Simulation summary

1. AlPS4 (space group I222): DFT (LDA) (remark: doubtful: it relaxed to a cell whose proportions differ from the given one's by over 8%) total energy with respect to the I-4 structure 35.48 meV/atom